First-principles data

Within PBEsol, Sr3V2O8 (C2) (+1.6% biaxial strain in the (001) plane) (remark: doubtful) is found to have a mean electron mass of 2.04 m_e.